- bare Cu(100), ordered monolayer of the sulfonic acid C18H38O3S (R-SO3H → RSO3* + ½ H2, R = octadecyl), 3.94 molecules per nm², 1 per cell: BEEF-vdW on rev-vdW-DF2 geometries (remark: not checked against measurements) reaction energy per molecule relative to the uncoated surface and gas-phase molecules (negative = favorable) -2.03 eV, Φ$_{bare}$ 4.77 eV